MoO4Tm [C2/c, No. 15]
functional: DFT (r2SCAN)
remark: 4f moments left out
largest local moment: 0.46 Bohr magnetons
magnetisation μ0M: 0.00 T
lowest energy among non-FM spin configurations, referenced to FM: -2 meV per magnetic atom

CaCo2O4 [I41/a, No. 88]
functional: r2SCAN+U
largest local moment: 1.79 Bohr magnetons
magnetisation μ0M: 0.00 T
lowest energy among non-FM spin configurations, referenced to FM: -31 meV per magnetic atom